Calculated properties

4H-SiC (space group P6$_3$mc), neutral C interstitial, 32-atom cell / GGA-PBE / largest shift of a host atom 0.681 Å
trigonal AlIr (space group P3m1), neutral C interstitial, under -3% of biaxial strain in the (0001) plane, 32-atom cell / GGA-PBE / largest shift of a host atom 0.189 Å
cubic Al$_4$Sb$_3$P (space group P$\bar{4}$3m), neutral Al interstitial, 32-atom cell / GGA-PBEsol / largest shift of a host atom 0.198 Å
Y2H6P3F3 (space group P321), neutral P interstitial, 42-atom cell / GGA-PBE / largest shift of a host atom 1.903 Å
C15 W$_2$Hf, neutral O interstitial, 24-atom cell / GGA-PBEsol / largest shift of a host atom 0.170 Å
orthorhombic GaAlPAs (space group Pmm2), neutral Al interstitial, 32-atom cell / GGA-PBEsol / largest shift of a host atom 0.335 Å
trigonal ZrHfS$_4$ (space group P$\bar{3}$m1), neutral O interstitial, 36-atom cell / PBE+D3(BJ) / largest shift of a host atom 0.911 Å
In2GaSbAs2 (space group P3m1), neutral In interstitial, 24-atom cell / GGA-PBE / largest shift of a host atom 2.500 Å
monoclinic Ta$_2$YLaO$_8$ (space group P2), neutral vacancy on the O sublattice (site 2 of 4), 24-atom cell / GGA-PBEsol / largest shift of a host atom 0.244 Å
trigonal ZnMgO$_2$ (space group P3m1), neutral Cu interstitial, 36-atom cell / GGA-PBE / largest shift of a host atom 0.606 Å
rhombohedral ZnCdGe$_2$O$_6$ (space group R3), neutral vacancy on the Cd sublattice, 40-atom cell / GGA-PBE (remark: doubtful) / largest shift of a host atom 0.600 Å
4H hexagonal Ag, neutral Ag interstitial, 36-atom cell / GGA-PBEsol / largest shift of a host atom 1.160 Å
rhombohedral InYSc$_2$O$_6$ (space group R3), neutral Sc interstitial, 40-atom cell / GGA-PBEsol / largest shift of a host atom 1.760 Å
rhombohedral Sn$_3$Ge$_3$N$_8$ (space group R3), neutral O interstitial, 28-atom cell / GGA-PBEsol / largest shift of a host atom 0.577 Å
tetragonal NbP (space group I4$_1$md), neutral H interstitial, 36-atom cell / r²SCAN / largest shift of a host atom 0.037 Å
β-GaS, neutral Ga interstitial, 32-atom cell / PBE+D3(BJ) / largest shift of a host atom 0.192 Å
hexagonal NiAuO$_2$ (space group P6$_3$/mmc), neutral Li interstitial, 32-atom cell / GGA-PBEsol / largest shift of a host atom 0.092 Å
cubic YB$_6$ (space group Pm$\bar{3}$m), neutral C interstitial, 28-atom cell / GGA-PBEsol / largest shift of a host atom 0.519 Å
monoclinic Hf$_5$C$_2$N$_3$ (space group C2/m), neutral B interstitial, 30-atom cell / GGA-PBEsol / largest shift of a host atom 0.488 Å
trigonal TiAsCl (space group P3m1), neutral Li interstitial, under +1% of biaxial strain in the (0001) plane, 27-atom cell / PBE+D3(BJ) / largest shift of a host atom 0.097 Å
SnGe4 (space group C2/m), neutral H interstitial, 30-atom cell / r²SCAN / largest shift of a host atom 0.545 Å
triclinic SiSn (space group P1), neutral Sn interstitial, 24-atom cell / GGA-PBEsol / largest shift of a host atom 2.502 Å
monoclinic TiSc$_2$SiO$_7$ (space group Cm), neutral Cu interstitial, 33-atom cell / GGA-PBEsol / largest shift of a host atom 0.884 Å
AuAgTe4 (space group P2/c), neutral Ag interstitial, 24-atom cell / GGA-PBEsol / largest shift of a host atom 0.304 Å
rhombohedral PtFeSi$_4$ (space group R$\bar{3}$m), neutral Si interstitial, 24-atom cell / GGA-PBEsol / largest shift of a host atom 0.336 Å
hexagonal Mo$_3$TaS$_8$ (space group P$\bar{6}$m2), neutral H interstitial, 36-atom cell / PBE+D3(BJ) / largest shift of a host atom 0.090 Å
trigonal Ga$_2$TeSe (space group P3m1), neutral Cu interstitial, 48-atom cell / PBE+D3(BJ) / largest shift of a host atom 0.178 Å
cubic GaIn$_3$P$_4$ (space group P$\bar{4}$3m), neutral O interstitial, 32-atom cell / r²SCAN / largest shift of a host atom 0.477 Å
orthorhombic WNb (space group Cmmm), neutral O interstitial, 32-atom cell / GGA-PBE / largest shift of a host atom 0.343 Å
hexagonal MoN (space group P6$_3$/mmc), neutral C interstitial, under -1% of biaxial strain in the (0001) plane, 32-atom cell / GGA-PBE / largest shift of a host atom 0.825 Å
orthorhombic InNaOS (space group Pmm2), neutral In-on-Na antisite defect, 32-atom cell / GGA-PBE / largest shift of a host atom 0.075 Å
orthorhombic TiHfO$_4$ (space group Pmc2$_1$), neutral Hf interstitial, 24-atom cell / r²SCAN / largest shift of a host atom 0.837 Å